Gd3BiO7 in Cmcm, 155Gd Mössbauer spectrum by r²SCAN => ⟨δ⟩ relative to the SmPd3 source 0.55 mm/s